Simulation summary

Task: estimate the revPBE+D3 result for GaN (gallium nitride).
Answer: bulk modulus 181 GPa
In experiments on it, the bulk modulus is 188 GPa (hexagonal).